Calculated properties

When Co2 Pd7 Te6 [C2, #5] is calculated with r²SCAN, the largest atomic magnetic moment is 1.80 Bohr magnetons, the saturation magnetisation μ_0M_s is 0.00 T, the absolute spin polarisation at the Fermi level is 0.00 % and the energetic preference for ferromagnetism over the lowest-lying alternative ordering is -46 meV per magnetic atom. When RbTl2Fe3O6 [P21] is calculated with r2SCAN+rVV10, the largest atomic magnetic moment is 3.49 Bohr magnetons, the saturation magnetisation μ_0M_s is 0.00 T and the energetic preference for ferromagnetism over the lowest-lying alternative ordering is -411 meV per magnetic atom.